Calculated properties

When a complex of Fe at the Ga position and Sc at the Ga position in wurtzite gallium nitride (charge +1, spin 2, about C1 symmetry, nucleus: Ga with 4 N at 1.92 to 1.97 Å, 3.24 Å from the atom with the most spin) is calculated with HSE06, the quadrupole coupling eQVzz/h of ⁶⁹Ga is 14.8 MHz, the field-gradient asymmetry η is 0.54, the net spin on the atom (in its Voronoi cell) is 0.014 electrons, the net s spin on the atom (in its PAW sphere) is 0.004 electrons, the net p spin on the atom (in its PAW sphere) is 0.010 electrons and the net d spin on the atom (in its PAW sphere) is 0.002 electrons.
We ran HSE06 on a complex of Hf at the Ga position and a Ga-site vacancy in beta-gallium oxide (charge 0, spin 1, on the Ga site with 4 O at a mean 1.84 Å and the Ga site with 4 O at a mean 1.84 Å, about C2h symmetry, nucleus: Ga with 4 O at 1.83 to 1.88 Å, 3.28 Å from the atom with the most spin, mean of 4 alike) and found that its quadrupole coupling eQVzz/h of ⁶⁹Ga is 15.3 MHz, its field-gradient asymmetry η is 0.49 and its net spin on the atom (in its Voronoi cell) is -0.001 electrons.